First-principles data

[DFT-r2SCAN] hydrogen interstitial (H_i) in a-In-Mg-Zn-O with In:Mg:Zn = 3:1:2, q = -1, hydroxyl, r(O–Zn) = 2.01 Å, r(O–In) = 2.10 Å, r(H···O) = 1.61 Å for the next-nearest O (remark: a learned potential made the glass; this method's wavenumbers just missed their lab check): harmonic O-H stretch wavenumber = 3015 cm-1, O-H bond length = 0.999 Å, Bader charge of H = 0.63 e